1. ZrSiTe [P4/nmm]: r2SCAN+D4 plasma frequency maximized over polarization directions 4.19 eV, ρ0λ 30.3 10⁻¹⁶ Ω m², resistivity times electron mean free path along the axis where the product is smallest 21.8 10⁻¹⁶ Ω m², resistivity times electron mean free path along the axis where the product is largest 137.7 10⁻¹⁶ Ω m²